Simulation summary

LAK on r²SCAN geometries run on MgZnO₂ (space group 26, Pmc2₁) with an Mo concentration of 6.6×10²⁰ cm⁻³ on Zn sites (3.12% of them), ordered alloy, periodic array of neutral dopants, at the undoped r2SCAN lattice, site symmetry 1, no spin-orbit coupling (remark: not checked against measurements; another form is close in energy, and other methods may prefer it) finished: Fermi level relative to the conduction band minimum of the undoped host at the same electron concentration with a jellium background = 0.741 eV